1. InW2N5 (Cc, no. 9): r2SCAN atomic volume 13.4 Å³/atom
2. BaGeO2 (P1, no. 1): r2SCAN atomic volume 18.4 Å³/atom
3. C5H4 (Pm, no. 6): r²SCAN+rVV10 atomic volume 6.8 Å³/atom
4. Mg2HfV (I4/mmm): r2SCAN atomic volume 20.1 Å³/atom
5. NaNiRuO4 (Pmc21): r²SCAN+U atomic volume 10.4 Å³/atom
6. Ni3In2O6 (C2/m): r2SCAN atomic volume 11.1 Å³/atom
7. Ca4AuSb3 (P2_12_12_1, no. 19): r2SCAN atomic volume 28.8 Å³/atom
8. Cu2RuO4 (Imma, no. 74): r2SCAN atomic volume 10.8 Å³/atom
9. Ca4N2ClF (R-3m, no. 166): r2SCAN atomic volume 17.1 Å³/atom
10. AlTiTaN4 (I-4m2, no. 119): r2SCAN atomic volume 10.5 Å³/atom
11. Zr2MoO7 (P4/mbm): r²SCAN+rVV10 atomic volume 12.1 Å³/atom
12. YInHfTe5 (P2_1/m, no. 11): r2SCAN atomic volume 36.2 Å³/atom